Within r²SCAN+rVV10 shifted to the HSE06 gap, monoclinic ordered Sn$_{1.5}$Ge$_{0.5}$S$_3$ (No. 11) is found to have a computed absorption threshold measured from the band-gap energy of 0.19 eV, an absorption threshold for vertical transitions at α = 10 μm⁻¹ of 1.91 eV, a linear absorption coefficient (direct transitions, 589 nm) of 12 per μm and a photovoltaic efficiency limit of a 0.5 μm film from direct optical transitions of 26.1 %.